First-principles data

At the PBE0-D3(BJ) level, the gas-phase reaction HfCp(OtBu)3 → HfCp(OtBu)2 + OtBu shows a r(Hf-O), leaving ligand, reactant geometry of 1.920 Å, a total bond order to the leaving ligand (Wiberg-Mayer analysis) of 1.00, a relaxed force constant of the cleaved bond, before cleavage of 359 N/m, a QTAIM charge of the leaving ligand in the reactant of -0.66 e and an electronic dissociation energy with fragments kept at their geometries in the reactant of 504 kJ mol⁻¹.

At the HSE06 on r2SCAN geometries level, an O atom (bonded to 1 In and 2 Ga; 3.87 Å from the defect) at interstitial H (charge +1; as a hydroxyl; nearest metals Zn at 2.4 Å, In at 2.6 Å, In at 2.6 Å, Ga at 2.9 Å and Ga at 3.0 Å) in amorphous multicomponent oxide with In, Ga and Zn cations in a mole ratio of 1:2:1 (remark: such values missed their lab check; a learned potential made the glass) shows a NQCC C_Q for ¹⁷O of 5.47 MHz.